According to GGA-PBEsol, the Mo<sub>3</sub>CrC<sub>2</sub>N<sub>2</sub> (11-20) surface (P-3m1) (slab thickness = 7.1 Å) (remark: doubtful) has a surface energy per unit area of 3.28 J/m^2.
According to RPBE, Ti<sub>2</sub>SrBaO<sub>6</sub> (R3m) has a V/N of 13.4 A^3/atom.
According to GGA-PBE, a sheet of 1T-CrTe2 (P-3m1) (3 layers) has a DOS within ~0.2 eV of E<sub>F</sub> of 0.567 states/eV per atom, a near-E<sub>F</sub> spin polarization of 50.55 % and a maximum local spin moment of 2.790 μB.
According to HSE06 hybrid DFT, the Pb<sub>2</sub>OFCl (110) surface (Cmme) (slab thickness = 8.0 Å) has a calculated VBM–CBM gap of 3.54 eV.
At the GGA-PBEsol level, the ScNaCs<sub>2</sub>I<sub>6</sub> (110) surface (Fm-3m) (slab thickness = 12.6 Å) shows a VBM depth below vacuum of 5.70 eV.
At the PET-OMAD-S (machine-learned potential) level, a neutral Sc vacancy (VSc) in NbScB<sub>2</sub> (Pmc2<sub>1</sub>) (32-atom supercell, elemental reference states) shows an E<sub>form</sub> of 4.39 eV.
According to GGA-PBEsol, the AlCaLiF<sub>6</sub> (11-20) surface (P312) (slab thickness = 5.0 Å) has a conduction band minimum below the vacuum level of 2.12 eV.
According to GGA-PBEsol, a neutral Ge-on-Sn antisite in SnGeSi2C4 (Pm) (32-atom cell) has an average outward displacement of the defect's nearest neighbors of -0.121 Å and a maximum change in position of a host atom of 0.126 Å.
At the DFT-LDA level, the (001) surface of rutile SnO2 (P42/mnm) (8.0 Å film) (remark: doubtful: it includes the strain energy of another functional's geometry) shows a surface energy per unit area of 2.34 J/m^2.
At the DFT-LDA level, a 2D sheet of WSSe (R3m) (1 ML) shows a hole effective mass (harmonic mean over directions) of 0.471 m_e.
At the MACE-MPA-0 (machine-learned potential) level, the (100) surface of GeSiO4 (P-421m) (4.3 Å film) shows a surface energy per unit area of 0.88 J/m^2.
According to LAK, Bi<sub>3</sub>SbSn<sub>4</sub>O<sub>14</sub> (R-3m) has an electron effective mass of 0.41 m_e.
According to GGA-PBE, Bi<sub>2</sub>In<sub>2</sub>Ni<sub>3</sub> (C2/m) has a lowest zone-center optical phonon frequency (negative if imaginary) of 51.06 cm⁻¹.
According to GGA-PBEsol, Sr<sub>3</sub>BaCl<sub>8</sub> (Pm-3m) has a V/N of 28.5 A^3/atom.
According to GGA-PBEsol, GeSi<sub>2</sub>N<sub>4</sub> (Cc) (remark: doubtful: it includes the strain energy of another functional's geometry) has a heat of formation of -0.75 eV atom⁻¹.
According to GGA-PBE, Sn<sub>3</sub>SiC<sub>4</sub> (P-43m) has a V/N of 14.7 A^3/atom.